| Crystal | Symmetry | Functional | Result | measured |
|---|---|---|---|---|
| Ge3O5 | #1 | DFT-r2SCAN | formation energy -1.6 eV per atom | - |
| Be4Ga2Ge3SiN10 | P2 | r2SCANh | computed band gap Eg 3.7 eV | - |
| ZnAl2SiN4 | #82 | DFT-r2SCAN | formation energy -1.3 eV per atom | - |
| FeGa2Sn | P42/mnm | DFT-r2SCAN | net spin moment 0.2 μB/atom | - |
| Ta2VNi6Ga3 | #63 | DFT-r2SCAN | volume per atom 13 Å³/atom | - |
| InGeRuO6 | P312 | DFT-HSE06 | computed band gap Eg 2.2 eV | - |
| (010)-oriented AlOF surface | #62 | DFT-r2SCAN | surface energy σ 0.5 J/m^2 | - |
| Y4Ru2O11 | P2 | the learned potential PET-MAD, at its own relaxed structure and not DFT's | equilibrium volume predicted by a machine-learned interatomic potential 12.89 Å³/atom; MLIP formation energy (MLIP-relaxed structures) -2.568 eV per atom; energy relative to competing phases from a machine-learning potential at its own optimized geometries 174 meV atom⁻¹ | - |
| Cu3SiO4 | #121 | r2SCAN+U | calculated density 5.30 g/cm^3; energy relative to the most stable decomposition products 104 meV atom⁻¹ | - |
| AuCrF3 | #123 | r2SCAN+U | largest atomic magnetic moment 2.85 μ_B; net magnetization 0.00 T; magnitude of the spin polarization at the Fermi level 0.00 % | - |
| AcAs | #194 | r2SCAN+rVV10 | volume per atom 34 Å³/atom | - |
| PdGaAlO5 | #58 | DFT-r2SCAN | calculated density 4.77 g/cm^3; cohesive energy (E_coh) 4.87 eV per atom | - |
| Zn3Fe2SiS8 | P21 | DFT-HSE06 | computed minimum direct energy gap 2.29 eV | - |
| Ti2VGa | P-6m2 | DFT-r2SCAN | largest atomic magnetic moment 1.72 μ_B; net magnetization 0.00 T; magnitude of the spin polarization at the Fermi level 0.00 %; energy of the lowest non-ferromagnetic order relative to the ferromagnetic state -77 meV per magnetic atom | - |
| (010)-oriented Ca2CuTaO6 surface | #14 | DFT-r2SCAN | valence band maximum below the vacuum level 6.2 eV | - |
| NiFe2O4 | #12 | r2SCAN+U | calculated density 5.44 g/cm^3 | NiFe2O4 (spinel, Fd-3m): density = 5.38 g/cm³ (298 K) |